First-principles data

formula	space group	system	method	result
N3 Sc2 Ti1	Immm	-	BEEF-vdW	density of states N(E) averaged over approximately EF ± 0.2 eV 0.260 states/eV per atom
Ag1 Pd2 Sn2	P3m1	-	LAK	density of states N(E) averaged over approximately EF ± 0.2 eV 0.279 states/eV per atom
Te	Pm-3m	external pressure of 1.5 GPa	r²SCAN	density of states N(E) averaged over approximately EF ± 0.2 eV 0.531 states/eV per atom; mean Fermi speed 16.34 10⁵ m/s; isotropically averaged Drude plasma energy 10.95 eV; ρ × λ (directional average) 6.734 10⁻¹⁶ Ω m²
Mo1 Ni1 Ru2	P-6m2	external pressure of 6 GPa	WC	density of states N(E) averaged over approximately EF ± 0.2 eV 1.288 states/eV per atom; mean Fermi speed 3.155 10⁵ m/s
Al5 Mo1 Ti2	Pmm2	-	HSE06	density of states N(E) averaged over approximately EF ± 0.2 eV 0.336 states/eV per atom; arithmetic mean of the Voigt and Reuss shear moduli 83.81 GPa; VRH-averaged elastic modulus E 207.3 GPa; Poisson's ratio from the Hill-averaged bulk and shear moduli 0.237; vL (polycrystal) 7.448 km s⁻¹; transverse sound velocity vt of the polycrystalline aggregate 4.375 km s⁻¹
Al6 Pd1 Sc2	P-3m1	lattice fixed to that of Y₂PdAl₆	rSCAN	density of states N(E) averaged over approximately EF ± 0.2 eV 0.483 states/eV per atom
Se1 Sn2	Cmcm	external pressure of 2 GPa	LAK	density of states N(E) averaged over approximately EF ± 0.2 eV 0.030 states/eV per atom
TaIr	Pnma	-	LDA (VWN)	density of states N(E) averaged over approximately EF ± 0.2 eV 0.482 states/eV per atom